DFT results

Task: estimate the vdW-DF-cx result for KTlI2 (R-3m).
Answer: hole mass (harmonic mean over directions) 0.993 m_e

Q: What does r2SCAN give for VMnFeGa (P-43m) (remark: doubtful: the run may have ended in a false, metastable or unconverged electronic or spin state)?
A: The volume is 13.4 Å³ per atom.

Q: What does HSE06 give for WOBr4 (tungsten tetrabromide oxide) (I4)?
A: The calculated band gap is 1.80 eV.

Q: What does LDA give for LaO2 (Fm-3m)?
A: The density of states within about 0.2 eV of the Fermi level is 1.884 states/eV per atom and the mean Fermi velocity is 1.643 10⁵ m/s.